{"formula": "La4SnTe3", "sg": "Pm-3m", "xc": "r²SCAN+rVV10", "density [g/cm^3]": 6.42, "energy above the convex hull of competing phases [meV atom⁻¹]": 6, "crystal binding energy relative to isolated atoms [eV per atom]": 5.15, "N(E_F) [per eV per atom]": 0.47}
{"formula": "Sr2Pt4P3", "sg": "I-4m2", "xc": "r²SCAN", "density [g/cm^3]": 10.26, "energy above the convex hull of competing phases [meV atom⁻¹]": 12, "crystal binding energy relative to isolated atoms [eV per atom]": 5.09, "N(E_F) [per eV per atom]": 0.53}